Calculated properties

compound; symmetry; case; theory; remark; result
YPd₂Al; P6₃/mmc; (0001) surface plane; RPA, on RPBE's structures; -; E_ads(H) from the RPA -0.56 eV
BaPt₂Al; Pmmn; (001) surface plane; RPA, on RPBE's structures; -; E_ads(H) from the RPA -0.18 eV
Sn5Te6; C2/m; (110) surface, sites: 1; RPA, on RPBE's structures; relaxed again to a volume 8% larger than its try's; E_ads(H) from the RPA 0.28 eV
Ti₃AlN; Pm-3m; (100) surface plane, sites: 1; RPA, on RPBE's structures; -; E_ads(H) from the RPA -0.63 eV
TaRu₃; Pm-3m; (111) surface plane; RPA, on RPBE's structures; -; E_ads(H) from the RPA -0.76 eV
MoPd₇; I4/mmm; (001) surface plane; RPA, on RPBE's structures; -; "E_ads(H) from the RPA -0.43 eV; E_ads^RPA(CO) -1.34 eV; adsorption energy difference (H minus CO) in the random phase approximation 0.91 eV"
hexagonal Pd₂Ge; -; (10-11) surface plane; RPA, on RPBE's structures; -; "E_ads(H) from the RPA -0.09 eV; E_ads^RPA(CO) -0.96 eV; adsorption energy difference (H minus CO) in the random phase approximation 0.88 eV"
SrNi₂Sb₂; I4/mmm; (114) surface plane, sites: 1; RPA, on RPBE's structures; -; "E_ads(H) from the RPA -0.05 eV; E_ads(S) from the RPA -1.69 eV; RPA adsorption energy of H relative to that of S 1.64 eV"
NaCa₃Pd₈; R3m; (0001) surface plane; RPA, on RPBE's structures; -; "E_ads(H) from the RPA -0.61 eV; E_ads^RPA(CO) -1.58 eV; adsorption energy difference (H minus CO) in the random phase approximation 0.97 eV"
Sc₃Ni₄Ge₄; Immm; (001) surface plane; RPA, on RPBE's structures; -; E_ads(H) from the RPA -0.77 eV
VPd6Au; Fm-3m; (111) surface, sites: 2; RPA, on RPBE's structures; -; "E_ads(H) from the RPA -0.61 eV; E_ads^RPA(CO) -1.32 eV; adsorption energy difference (H minus CO) in the random phase approximation 0.71 eV"
Ni4Si; I4/m; (110) surface; RPA, on RPBE's structures; -; E_ads(H) from the RPA -0.64 eV
Rb₂Zn₃O₄; C2/c; (110) surface plane, sites: 1; the study of adsorption in the RPA (on RPBE's orbitals and r2SCAN's structures); -; E_ads(H) from the RPA 0.43 eV
ZrTi₃As₂; I4mm; (001) surface plane, sites: 1; RPA, on RPBE's structures; -; E_ads(H) from the RPA -0.52 eV
Ta₅GaSn₂; I4/mcm; (110) surface plane, sites: 1; RPA, on RPBE's structures; -; E_ads(H) from the RPA -1.00 eV
ZrRh₃B; Pm-3m; (100) surface plane, sites: 1; RPA, on RPBE's structures; -; E_ads(H) from the RPA -0.54 eV
ZrRuSi; P-62m; (0001) surface plane, sites: 1; RPA, on RPBE's structures; -; E_ads(H) from the RPA -1.16 eV
Pd₄Cu₃Si; I4/mmm; (114) surface plane, sites: 1; RPA, on RPBE's structures; -; "E_ads(H) from the RPA -0.32 eV; E_ads(S) from the RPA -1.75 eV; RPA adsorption energy of H relative to that of S 1.43 eV"
ZrTe; P-6m2; (11-20) surface, sites: 1; RPA, on RPBE's structures; -; E_ads(H) from the RPA -0.49 eV
SrPtBi₂; P4/nmm; (001) surface plane, sites: 1; RPA, on RPBE's structures; -; E_ads(H) from the RPA 0.48 eV
HfZr₃N₄; Cmmm; (201) surface plane, sites: 1; RPA, on RPBE's structures; -; "E_ads(H) from the RPA -0.29 eV; E_ads(Cl) from the RPA -2.39 eV; RPA adsorption energy of H relative to that of Cl 2.10 eV"
Ni₄CuZn₃; P4/mmm; (201) surface plane, sites: 1; RPA, on RPBE's structures; relaxed again to a c axis 7% longer than its try's; "E_ads(H) from the RPA -0.69 eV; E_ads^RPA(CO) -1.39 eV; adsorption energy difference (H minus CO) in the random phase approximation 0.70 eV"
gamma-TiCu; P4/nmm; (001) surface plane, sites: 1; RPA, on RPBE's structures; -; E_ads(H) from the RPA -0.47 eV
YThPd₂; Amm2; (001) surface plane, sites: 1; RPA, on RPBE's structures; -; E_ads(H) from the RPA -0.54 eV